When Ti3MoAl8 [#38] (-0.75% strain applied along the [100] axis) is calculated with r²SCAN, the lattice constant a is 7.829 Å, the lattice constant b is 3.898 Å, the lattice constant c is 12.13 Å, the density is 4.088 g/cm³, the mean distance to the nearest neighbour is 2.691 Å and the shortest distance from Ti to its first shell of neighbours is 2.692 Å.